Computed values

When HfTiVN3 in I4mm (+1.2% biaxial strain in the (001) plane) is calculated with r2SCAN, the strain component in the direction normal to (001) is -0.597 %.
We ran PBEsol on HScO2 in Pa-3 and found that its volume per atom is 8.7 Å³ per atom.